Computed values

PBEsol at r2SCAN's lattice run on CuAu-type In₀.₅Ga₀.₅As, defect pair of As-site C and In-site Sn, ordered model with (001) planes alternately In and Ga (mostly random in practice), defect charge 0, symmetry Cs finished: mean C–Ga distance over 2 neighbors of the defect C atom in a 64-site cell with one k-point = 2.072 Å
DD-PBE0 on HSE06 geometries run on monoclinic zirconia, defect pair of Zr-site Nb and interstitial F, charge +1, spin 1/2, about C1 symmetry, nucleus: Zr with 7 O at 2.07 to 2.29 Å and 1 F at 2.25 Å, 2.22 Å from the atom with the most spin (remark: a lower, rearranged state exists) finished: ⁹¹Zr quadrupole coupling constant C_Q = 25.4 MHz, local spin population from Voronoi analysis = -0.003 electrons
LAK on r2SCAN geometries run on 4H-SiC (P63mc) with a substitutional V concentration of 1.3×10²¹/cm³ (2.78% of C lattice sites), neutral charge state, periodic dopant images, hexagonal site coordinated by 4 Si, cell held at the pristine r2SCAN lattice, point symmetry m (Cs), SOC neglected (remark: not checked against measurements; another form is close in energy, and other methods may prefer it) finished: calculated mean energy of the lowest minority-spin V d level in the gap (above the valence band edge) = 0.82 eV, calculated bottom of the lowest minority-spin V d level in the gap (above the valence band edge) = 0.62 eV, calculated top of the lowest minority-spin V d level in the gap (above the valence band edge) = 1.22 eV, filling of the lowest minority-spin V d level in the gap = 100 %, share on V of the lowest minority-spin V d level in the gap = 45 %
HSE run on zinc-blende Si₀.₅Ge₀.₅, Si-site Cr, an ordered alloy, charge 0, spin 1, about Td symmetry, nucleus: Si with 4 Ge at 2.40 Å, 6.79 Å from the atom with the most spin, mean of 12 alike (remark: may be spin-contaminated) finished: local spin population from Voronoi analysis = 0.001 electrons
r2SCAN on HSE06 geometries run on ordered Hf₀.₅Zr₀.₅O₂ in No. 7, Hf-site Co, polar orthorhombic phase, Hf and Zr in alternate (001) planes, charge -2, spin 3/2, about C1 symmetry, nucleus: Co with 6 O at 2.08 to 2.28 Å, part of the defect and with the most spin finished: local spin population from Voronoi analysis = 2.707 electrons
r²SCAN run on amorphous Ga-Zn mixed oxide with a molar Ga-to-Zn ratio of 5:1, O atom (bonded to 2 Ga and 1 Zn; 2.91 Å from the defect) at an O vacancy with one H 3.9 Å away (charge -1; as H on metal; the missing O was bonded to 2 Ga and 2 Zn; the metals nearest to the vacant site are Ga at 1.4 Å, Ga at 1.7 Å, Ga at 2.1 Å, Ga at 3.0 Å and Ga at 3.6 Å) (remark: not checked against measurements; a learned potential made the glass; metals trap two of the electrons; without the cell's charged background, about 0.2 eV higher per unit of positive charge; with the core hole its sign may differ) finished: O 1s binding energy shift in the initial-state approximation, relative to the O mean in the pristine film = 0.08 eV, initial-state ΔBE(O 1s) vs. the same atom without the defect = -0.10 eV
HSE06 ΔSCF on r2SCAN+rVV10 geometries run on α-cristobalite SiO2(101) with 4.9 single silanols per nm², C atom (in C10H10O3Y; bonded to H, 2 C and Y; C-C 1.40 Å, C-Y 2.64 Å) of the adsorbed product of the step O-Y(C5H5)2* + O3 → O-Y(C5H5)(C5H5O3)* (earlier: YCp3 binds at O-H and loses Cp as CpH), coverage 0.61 per nm² (remark: its lab check passed, but had no case like this; the product may have lower forms) finished: E_B(C 1s) (adsorbate-free surface E_vac = 0, calibrated to one experimental line) = 290.51 eV
RPBE//r2SCAN+rVV10 run on otherwise bare Si(001)-(2×1) with one P atom immediately beneath the site, reaction SiH2Cl* → SiH2* + Cl* (decomposition of an adsorbed fragment; the group's Cl moves to a surface Si atom that is three or more bonds from its site, and its Si atom bonds to a surface Si atom that is two bonds from its site) at the two atoms of one dimer (Si-SiH2Cl and Si-Cl), surface cell area 2.36 nm² (remark: not checked against measurements; the reference surface relaxed to a lower form) finished: reaction energy = -0.78 eV